Simulation summary

an O vacancy holding two H in amorphous InGaZnO4 of low density (5.53 g/cm³) (mean over sites) was studied in HSE06 (relaxed in HSE06) + transition-state theory with r2SCAN prefactors (remark: a learned potential made the glass; not checked against measurements), where its decimal logarithm of the per-second rate of the lowest-barrier step from two metal-bonded H to one metal-bonded H plus a hydroxyl group at 100 °C, charge 0 equals -7.3, its decimal logarithm of the per-second rate of the lowest-barrier step from two metal-bonded H to one metal-bonded H plus a hydroxyl group at 250 °C, charge 0 equals -1.4 and its decimal logarithm of the per-second rate of the lowest-barrier step from two metal-bonded H to one metal-bonded H plus a hydroxyl group at 400 °C, charge 0 equals 1.9.